MgCd2Hf3N6 [No. 157] by AK13 => electron band mass 0.36 m_0
ordered AuBr0.5I0.5 [No. 101], ultrathin sheet, N = 4 layers by r2SCAN+D3(BJ) => electron band mass 1.07 m_0
Ca3MoO6 [No. 148] by mTASK => electron band mass 2.59 m_0
MgCdZnS3 [Imm2] by MS2 => electron band mass 0.21 m_0